Computed values

Crystal & Space group & Method & Au–Ga nearest-neighbor distance [Å] & Au–Au nearest-neighbor distance [Å] & K–Au nearest-neighbor distance [Å] \\
\hline
K4Au8Ga & C2/m & r2SCAN meta-GGA & 2.44 & 2.71 & 3.35 \\